r2SCAN+rVV10 with HSE06 band edges run on P213 CoSi(110) on Fm-3m Na2S(110) (remark: this method failed a lab check: a barrier's change between two metals on one substrate) finished: n-SBH = 0.692 eV, p-SBH = 2.89 eV
r2SCAN+rVV10 with HSE06 band edges run on Pm-3m ScPt(110) on Pmc21 AlInN2(100) [wurtzite (11-20)] (remark: this method failed a lab check: a barrier's change between two metals on one substrate) finished: n-SBH = 0.781 eV, p-SBH = 1.73 eV
r2SCAN+rVV10 with HSE06 band edges run on Hf(0001) on PtS₂(0001) (remark: this method failed a lab check: a barrier's change between two metals on one substrate) finished: n-SBH = 0.579 eV, p-SBH = 0.621 eV
r2SCAN with HSE06 band edges run on CdZnTe₂(001) with a W overlayer (remark: this method failed a lab check: a barrier's change between two contacts on one III–V crystal; this method failed a lab check: a barrier's change between two nitrides or other such compounds on Si or Ge) finished: n-SBH = 1.00 eV, p-SBH = 0.474 eV